DFT results

LiSnH (P2_1/m, no. 11) by vdW-DF → cell volume per atom 19.3 Å^3/atom
MnRh (Pmma, no. 51) by PBEsol (remark: not the ground state; doubtful) → DOS within ~0.2 eV of E_F 0.982 states/eV per atom, average v_F 3.450 10⁵ m/s
cubic CsPbBr3 (Pm-3m, no. 221) by GW (G0W0@LDA) → calculated bandgap energy 2.65 eV
Mn8Ge (I4/mmm, no. 139), -1.6% equibiaxial strain in (001) by PBEsol → DOS within ~0.2 eV of E_F 1.231 states/eV per atom, strain energy E_s 5.473 meV atom⁻¹, mean in-plane stress σ_∥ (positive = tensile) -5.175 GPa